ordered Mg₀.₅Zn₀.₅Te (space group No. 115), light: 520, lifetime: 1, gap: G0W0, bands: semilocal by AMSET (on r²SCAN's bands) => electron drift mobility in the PV cell 308.0 cm²/Vs, μh in the photovoltaic cell 35.9 cm²/Vs
Pb2HfO4 (space group Pbam), light: 405, lifetime: 1, gap: HSE06, bands: semilocal by AMSET (on r²SCAN's bands) => electron drift mobility in the PV cell 38.4 cm²/Vs, μh in the photovoltaic cell 17.6 cm²/Vs
InCdMgAgTe₄ (space group No. 82), light: sun, lifetime: 1, gap: HSE06, bands: semilocal by AMSET (on r²SCAN's bands) => electron drift mobility in the PV cell 470.6 cm²/Vs, μh in the photovoltaic cell 48.7 cm²/Vs
Ga5AlAs6 (space group P63cm), light: sun, lifetime: 1, gap: HSE06, bands: semilocal by AMSET (on r²SCAN's bands) => electron drift mobility in the PV cell 3685.1 cm²/Vs, μh in the photovoltaic cell 229.6 cm²/Vs
InGa7As8 (space group F-43m) by AMSET (on r²SCAN's bands) => electron drift mobility in the PV cell 9990.3 cm²/Vs, μh in the photovoltaic cell 294.0 cm²/Vs
Bi₂AcNa₃Se₄S₂ (space group No. 12), light: 520, lifetime: 1, gap: HSE06, bands: semilocal by AMSET (on r²SCAN's bands) => electron drift mobility in the PV cell 4.6 cm²/Vs, μh in the photovoltaic cell 5.9 cm²/Vs
CdIn2P2Te (space group Imm2), light: sun, lifetime: 1, gap: HSE06, bands: semilocal by AMSET (on r²SCAN's bands) => electron drift mobility in the PV cell 1560.7 cm²/Vs, μh in the photovoltaic cell 143.4 cm²/Vs
chalcopyrite cadmium silicon arsenide, light: 638, lifetime: 1, gap: HSE06, bands: semilocal by AMSET (on r²SCAN's bands) => electron drift mobility in the PV cell 2405.2 cm²/Vs, μh in the photovoltaic cell 357.6 cm²/Vs
ordered In₀.₃₇₅Al₀.₆₂₅As (space group No. 6) by AMSET (on r²SCAN's bands) => electron drift mobility in the PV cell 902.0 cm²/Vs, μh in the photovoltaic cell 167.8 cm²/Vs
Ba₂AsI (space group No. 166), light: lamp, lifetime: 1, gap: HSE06, bands: semilocal by AMSET (on r²SCAN's bands) => electron drift mobility in the PV cell 19.2 cm²/Vs, μh in the photovoltaic cell 1.3 cm²/Vs
zinc telluride (ZnTe) (space group No. 160), light: 520, lifetime: 1, gap: HSE06, bands: semilocal by AMSET (on r²SCAN's bands) => electron drift mobility in the PV cell 729.9 cm²/Vs, μh in the photovoltaic cell 90.8 cm²/Vs
ThTe₂I₂ (space group No. 2), light: 520, lifetime: 1, gap: HSE06, bands: semilocal by AMSET (on r²SCAN's bands) => electron drift mobility in the PV cell 5.1 cm²/Vs, μh in the photovoltaic cell 3.2 cm²/Vs
HgZn2In4Se9 (space group P1) by AMSET (on r²SCAN's bands) => electron drift mobility in the PV cell 284.3 cm²/Vs, μh in the photovoltaic cell 28.4 cm²/Vs
ordered CaMg₀.₅Zn₀.₅AsCl (space group No. 156), light: 450, lifetime: 1, gap: G0W0, bands: semilocal by AMSET (on r²SCAN's bands) => electron drift mobility in the PV cell 127.4 cm²/Vs, μh in the photovoltaic cell 32.6 cm²/Vs
TeS7 (space group P21/c), light: 450, lifetime: 1, gap: HSE06, bands: semilocal, shift: -0.08 by AMSET (on r²SCAN's bands) (remark: with an input set by hand) => electron drift mobility in the PV cell 34.7 cm²/Vs, μh in the photovoltaic cell 15.2 cm²/Vs
β-lead(II) oxide (space group No. 57) by AMSET (on r²SCAN's bands) => electron drift mobility in the PV cell 74.8 cm²/Vs, μh in the photovoltaic cell 2.5 cm²/Vs
Zn₂GeSe₄ (space group No. 82), light: 520, lifetime: 1, gap: HSE06, bands: semilocal by AMSET (on r²SCAN's bands) => electron drift mobility in the PV cell 312.7 cm²/Vs, μh in the photovoltaic cell 41.8 cm²/Vs
TeS2 (space group C2), light: 520, lifetime: 1, gap: HSE06, bands: semilocal by AMSET (on r²SCAN's bands) => electron drift mobility in the PV cell 22.0 cm²/Vs, μh in the photovoltaic cell 44.6 cm²/Vs
InZn₂AgSe₄ (space group No. 31), light: sun, lifetime: 1, gap: HSE06, bands: semilocal by AMSET (on r²SCAN's bands) => electron drift mobility in the PV cell 626.0 cm²/Vs, μh in the photovoltaic cell 31.2 cm²/Vs
BiSr₂Ba₂SbTe (space group No. 24), light: sun, lifetime: 1, gap: HSE06, bands: semilocal by AMSET (on r²SCAN's bands) => electron drift mobility in the PV cell 13.5 cm²/Vs, μh in the photovoltaic cell 52.6 cm²/Vs
AlCdSiAs₃ (space group No. 122), light: lamp, lifetime: 1, gap: HSE06, bands: semilocal by AMSET (on r²SCAN's bands) => electron drift mobility in the PV cell 2160.9 cm²/Vs, μh in the photovoltaic cell 301.9 cm²/Vs
Al₂Te₅ (space group No. 12) by AMSET (on r²SCAN's bands) => electron drift mobility in the PV cell 47.0 cm²/Vs, μh in the photovoltaic cell 34.4 cm²/Vs
AgAl3As2Se2 (space group P-4m2), light: 520, lifetime: 1, gap: HSE06, bands: semilocal by AMSET (on r²SCAN's bands) => electron drift mobility in the PV cell 577.9 cm²/Vs, μh in the photovoltaic cell 30.4 cm²/Vs
ordered Hg₀.₂Zn₀.₈Se (space group No. 5) by AMSET (on r²SCAN's bands) => electron drift mobility in the PV cell 370.3 cm²/Vs, μh in the photovoltaic cell 22.4 cm²/Vs
barium tantalum oxynitride (BaTaO₂N) (space group No. 26), light: lamp, lifetime: 1, gap: HSE06, bands: semilocal, shift: -0.6 by AMSET (on r²SCAN's bands) (remark: with an input set by hand) => electron drift mobility in the PV cell 29.7 cm²/Vs, μh in the photovoltaic cell 24.1 cm²/Vs
beta-NaFeO2-type cadmium germanium nitride, light: 520, lifetime: 1, gap: HSE06, bands: semilocal by AMSET (on r²SCAN's bands) => electron drift mobility in the PV cell 806.9 cm²/Vs, μh in the photovoltaic cell 22.0 cm²/Vs
GaSc₂Sr₂BaLiAs₂O₅ (space group No. 119), light: sun, lifetime: 1, gap: G0W0, bands: semilocal by AMSET (on r²SCAN's bands) => electron drift mobility in the PV cell 35.4 cm²/Vs, μh in the photovoltaic cell 14.4 cm²/Vs
ordered Mg₀.₅Hg₀.₂₅Cd₀.₂₅Te (space group No. 31) by AMSET (on r²SCAN's bands) => electron drift mobility in the PV cell 204.4 cm²/Vs, μh in the photovoltaic cell 18.8 cm²/Vs
In₁₃P₁₁S₃ (space group No. 143) by AMSET (on r²SCAN's bands) => electron drift mobility in the PV cell 502.5 cm²/Vs, μh in the photovoltaic cell 32.1 cm²/Vs
Ca2AsI (space group Fd-3m), light: 450, lifetime: 1, gap: HSE06, bands: semilocal by AMSET (on r²SCAN's bands) => electron drift mobility in the PV cell 27.3 cm²/Vs, μh in the photovoltaic cell 7.4 cm²/Vs
MgAg₂SiTe₄ (space group No. 82), light: sun, lifetime: 1, gap: HSE06, bands: semilocal by AMSET (on r²SCAN's bands) => electron drift mobility in the PV cell 221.7 cm²/Vs, μh in the photovoltaic cell 72.5 cm²/Vs
Ba₂OSe (space group No. 59), light: 405, lifetime: 1, gap: HSE06, bands: semilocal by AMSET (on r²SCAN's bands) => electron drift mobility in the PV cell 20.1 cm²/Vs, μh in the photovoltaic cell 5.7 cm²/Vs